DFT results

We ran PET-OMAD-S (machine-learned potential) on cubic Ca2AuP (space group Fm-3m) and found that its longitudinal speed of sound in a polycrystal is 4.148 km/s, its transverse speed of sound in a polycrystal is 2.342 km/s and its elastic Debye temperature is 277.4 K.

When monoclinic MgBiSe2Br (space group C2/m) is calculated with r²SCAN (remark: doubtful), the hole mass (harmonic mean over directions) is 1.096 m_e.